Q: What does PET-OMat-S (machine-learned potential) give for Cr9 W4 (space group R-3m, No. 166)?
A: The formation energy is 0.08 eV/atom.

Task: estimate the DFT (LDA) result for a neutral vacant platinum site (Va_Pt) (site 5 of 5) in Pt5 S1 Se8 Te1 (space group P3m1, No. 156) (pure-element reservoirs, 45-atom supercell) (remark: doubtful: it includes the strain energy of another functional's geometry).
Answer: formation energy 2.28 eV

Task: estimate the hybrid DFT (HSE06) result for a (11-20)-oriented As2 C2 Hf1 Ti3 surface (space group P3m1, No. 156) (8.0 Å thick).
Answer: calculated band gap 0.00 eV

Task: estimate the MS-PBEl result for a two-dimensional (2D) nanosheet of Mo1 S1 Te1 (space group Pmmn, No. 59) (layer number N = 1).
Answer: ionization potential 5.12 eV

Task: estimate the r2SCAN+rVV10 result for a neutral vacant scandium site (Va_Sc) in Ir1 Ni3 Sc2 (space group R-3m, No. 166) (pure-element reservoirs, 24-atom supercell).
Answer: formation energy 2.66 eV

Q: What does OFR2 give for Ba5As3 (space group P63/mcm)?
A: The density of states within about 0.4 eV of the Fermi level is 0.360 states/eV per atom.

Q: What does DFT-PBEsol give for gallium on the arsenic site (Ga_As) in As2 Ba1 Ru1 Ta1 (space group I-4m2, No. 119) (site fraction 1/10)?
A: The density of states within about 0.4 eV of the Fermi level is 0.504 states/eV per atom.

Task: estimate the r2SCAN+D3(BJ) result for a (110)-oriented S2 Sc5 surface (space group C2/c, No. 15) (11.0 Å thick).
Answer: work function 3.19 eV

Q: What does DFT-PBEsol give for tin on the nickel site (Sn_Ni) in Ni2SiO4 spinel (site fraction 1/8)?
A: The net spin moment of the cell is 12.04 μB and the largest spin moment on one atom is 1.504 μB.

Q: What does DFT (r2SCAN) give for zinc on the gallium site (Zn_Ga) (7-fold site) in Cu2 Ga7 Y3 (space group C2/m, No. 12) (site fraction 1/21)?
A: The density of states within about 0.4 eV of the Fermi level is 0.323 states/eV per atom.

Q: What does MACE-MPA-0 (machine-learned potential) give for Ag2 Ba3 Sn2 (space group C2/m, No. 12)?
A: The lowest optical phonon at the zone centre (negative if imaginary) is 45.71 cm⁻¹.

Q: What does HSEsol give for cobalt on the nickel site (Co_Ni) in Hf2 Ni1 Zr1 (space group P4/mmm, No. 123) (site fraction 1/8)?
A: The density of states within about 0.4 eV of the Fermi level is 0.714 states/eV per atom.

Q: What does DFT (r2SCAN) give for Ag substituting for Zn in ZnAl2GeN4 (space group I-42m) (1 in 5)?
A: The net spin moment of the cell is 1 μB and the largest spin moment on one atom is 0.239 μB.

Experimentally, Ni1 Se2 (Pa-3) has a formation enthalpy of -26 kcal/mol (298 K).
Task: estimate the SOGGA result for Ni1 Se2 (space group I41/amd, No. 141) (remark: doubtful: it includes the strain energy of another functional's geometry).
Answer: formation energy -0.26 eV/atom

Task: estimate the DFT (r2SCAN) result for a neutral vacant fluorine site (Va_F) (next to 3 Mg) in Cd1 F8 Mg3 (space group Cmmm, No. 65) (supercell size: 24 atoms).
Answer: calculated widest gap near the Fermi level 5.176 eV and calculated gap between filled and empty levels 0.000 eV

Q: What does r2SCAN+rVV10 give for a neutral He interstitial in VMnAl2 (space group P4/mmm) (32-atom cell, from the pure elements) (remark: doubtful: it includes the strain energy of another functional's geometry)?
A: The formation energy is 4.65 eV.

Task: estimate the MS1 result for As4 Ca3 In2 (space group C2/m, No. 12).
Answer: electron effective mass 0.31 m_e

Q: What does DFT-PBEsol give for a (110)-oriented Nb1 O4 Sc1 surface (space group C2/m, No. 12) (11.1 Å thick)?
A: The surface energy is 0.70 J/m2.

Task: estimate the WC result for a sheet of WMo2Se6.
Answer: ionization potential 5.27 eV

Task: estimate the r2SCAN+D3(BJ) result for a neutral Pt vacancy (next to 7 Cu, 2 Ge and 3 Pt) in Pt4Cu5Ge (space group P-1) (30-atom cell, from the pure elements).
Answer: formation energy 1.56 eV

Q: What does DFT (r2SCAN) give for nitrogen on the carbon site (N_C) in B2 C1 Pt2 Y1 (space group I4/mmm, No. 139) (20% N doping)?
A: The density of states within about 0.4 eV of the Fermi level is 0.282 states/eV per atom.

Task: estimate the r2SCAN+D3(BJ)-ATM result for a (10-10)-oriented Al1 La6 Te2 surface (space group P-62m, No. 189) (7.5 Å thick).
Answer: surface energy 0.84 J/m2

Q: What does MS0 give for W3Se5Te (space group Cm) (remark: doubtful: it includes the strain energy of another functional's geometry)?
A: The formation energy is -0.41 eV/atom.

Q: What does r2SCAN+rVV10 give for lead on the indium site (Pb_In) (site 1 of 3) in In7 Te10 (space group R32, No. 155) (site fraction 1/14)?
A: The net spin moment of the cell is 1 μB and the largest spin moment on one atom is 0.106 μB.